hafnium diselenide (space group R-3m), -1.5% biaxial strain parallel to (0001) by rev-vdW-DF2 => energy relative to the unstrained cell 5.084 meV/atom, mean in-plane stress, positive in tension -2.123 GPa
Ga2AlAs3 (space group I-4m2), +2% biaxial strain parallel to (001) by PET-OMAD-S (machine-learned potential) => energy relative to the unstrained cell 5.367 meV/atom, mean in-plane stress, positive in tension 1.841 GPa
NiCu2 (space group I4/mmm), -2.4% uniaxial strain along [110], other dimensions held by PET-OMAD-S (machine-learned potential) => energy relative to the unstrained cell 4.397 meV/atom, uniaxial stress, positive in tension -5.550 GPa
CdMgSSe (space group R3m), biaxially strained by +1.5% in the (0001) plane, cell otherwise fixed by LDA => energy relative to the unstrained cell 4.488 meV/atom, mean in-plane stress, positive in tension 1.919 GPa
rhombohedral BTO, uniaxial strain ∥ [1-100]: -1.6% by PBEsol => energy relative to the unstrained cell 2.348 meV/atom, uniaxial stress, positive in tension -3.837 GPa
monoclinic barium bismuthate (space group C2/m), +2% biaxial strain parallel to (001) by SevenNet-l3i5 (machine-learned potential) => energy relative to the unstrained cell 6.799 meV/atom, mean in-plane stress, positive in tension 3.128 GPa
Sc2ZnSnO6 (space group R3), under uniaxial strain of +2% in the [0001] direction, other dimensions fixed by MACE-MPA-0 (machine-learned potential) => energy relative to the unstrained cell 2.737 meV/atom, uniaxial stress, positive in tension 2.912 GPa
MgCdO2 (space group R3m), +3.6% biaxial strain in the (0001) plane by rVV10 => energy relative to the unstrained cell 17.74 meV/atom, mean in-plane stress, positive in tension 5.354 GPa
Li3N (space group Pm-3m), +1.5% uniaxial strain along [001] by r2SCAN => energy relative to the unstrained cell 0.536 meV/atom, uniaxial stress, positive in tension 1.655 GPa
AgGaSe2O8 (space group C2/m), -2% biaxial strain parallel to (001) by MACE-MPA-0 (machine-learned potential) => energy relative to the unstrained cell 4.417 meV/atom, mean in-plane stress, positive in tension -2.381 GPa
Mg2C3 (space group Pnnm), -3.6% biaxial strain in the (001) plane, other dimensions held by LDA => energy relative to the unstrained cell 27.14 meV/atom, mean in-plane stress, positive in tension -10.64 GPa
orthorhombic AgCNS, -3% biaxial strain parallel to (001) by PBEsol => energy relative to the unstrained cell 3.325 meV/atom, mean in-plane stress, positive in tension -0.957 GPa
Cd3Zn3S2Te4 (space group Cm), +1.5% biaxial strain parallel to (001) by PET-OMAD-S (machine-learned potential) => energy relative to the unstrained cell 3.443 meV/atom, mean in-plane stress, positive in tension 1.280 GPa
BeHg4Se5 (space group I-4), +1% biaxial strain parallel to (001) by PET-OMAD-S (machine-learned potential) => energy relative to the unstrained cell 0.795 meV/atom, mean in-plane stress, positive in tension 0.484 GPa
ordered In0.6Al0.4As (space group R3m), uniaxial strain ∥ [0001]: +3% by r2SCAN => energy relative to the unstrained cell 8.045 meV/atom, uniaxial stress, positive in tension 3.288 GPa
Mo2SSe2Te (space group R3m), biaxially strained by +2.4% in the (0001) plane, cell otherwise fixed by MACE-MPA-0+D3(BJ) (machine-learned potential) => energy relative to the unstrained cell 14.23 meV/atom, mean in-plane stress, positive in tension 4.503 GPa